Formula	Space group	System	Theory	Result
wurtzite aluminium arsenide	-	-	PET-OMat-S (machine-learned potential)	softest optical mode frequency at q = 0 (negative if unstable) 73.11 cm-1
CuGaW2O8	P2	-3% uniaxial strain parallel to [100]	PBE	unit-cell edge length a 4.528 angstrom; cell parameter along the b axis 5.788 angstrom; c-axis lattice parameter 5.030 angstrom; mass per unit volume 7.922 g/cc; average nearest-neighbor distance ⟨dNN⟩ 1.901 angstrom; shortest O nearest-neighbour distance 1.825 angstrom